Calculated properties

LDA predicts that a two-dimensional crystal of rhombohedral MoS2 (3L) (remark: doubtful) has an electron affinity of 4.45 eV. Experiment gives MoS2 (P63/mmc) an electron affinity of 4 eV.